Simulation summary

With r²SCAN, we obtain for InGaAs2 (Pmn2_1) a calculated band gap of 0.34 eV. In the lab, Ga0.5In0.5As (alloy) shows a band gap of 0.8 eV (polycrystal, 100 K, direct, n = 5e16 to 2.5e18 cm-3, photoconductivity).

Calculations on CuGaPCl (R3m) (uniaxially strained by +3% along [0001]) with GGA-PBE yield a lowest optical phonon at the zone centre (negative if imaginary) of 22.62 cm⁻¹.

With PBE+U+D3(BJ)-ATM, we obtain for BaSc2SnO6 (R32) a calculated band gap of 1.25 eV.

With SevenNet-l3i5 (machine-learned potential), we obtain for Ca4CI4 (I4/mmm) a volume of 29.8 Å³/atom.

With DFT-LDA, we obtain for ScGaN2 (R-3m) (on the lattice of ScAlN2) a calculated band gap of 1.28 eV.

Calculations on a 2D slab of SnSe2 with HSE yield a calculated band gap of 1.50 eV.

Calculations on SrCaVO4 (I4mm) with DFT-LDA yield a lattice constant a of 3.707 Å, a lattice constant c of 12.11 Å, a density of 4.844 g/cm³, a mean distance to the nearest neighbour of 2.018 Å, a shortest distance from Sr to its first shell of neighbours of 2.339 Å and a longest distance from Sr to its first shell of neighbours of 2.630 Å.

Calculations on perovskite KZnF3 (Pm-3m) (uniaxially strained by -2% along [001]) with PBE+D3 yield a mean electron effective mass of 0.82 m_e.

Calculations on NiMn (P4/mmm) (using the NiPt cell parameters) with GGA-PBE yield a density of states within about 0.2 eV of the Fermi level of 0.637 states/eV per atom, a mean Fermi velocity of 4.420 10⁵ m/s, a spin polarisation near the Fermi level of -31.20 % and a largest spin moment on one atom of 3.569 μB.

Calculations on SnGe (P3m1) (under biaxial strain of +1% in the (0001) plane) with GGA-PBEsol yield a volume of 29.0 Å³/atom.

Calculations on NaCaAsO4 (Pnma) with PET-OMat-S (machine-learned potential) (remark: without LO-TO splitting) yield a highest zone-center phonon frequency of 840 cm-1.

Calculations on LaBiAl2O6 (R32) with HSE06@PBE yield a calculated band gap of 3.90 eV.